Computed values

HfTaIn$_{4}$ (space group P4/mmm), biaxial ε$_{∥}$ = -2%, (001) plane by PBEsol => average DOS within approximately ±0.2 eV of the Fermi level 0.408 states/eV per atom, ΔE vs. the undeformed cell 10.95 meV atom⁻¹, average in-plane stress (tensile positive) -4.307 GPa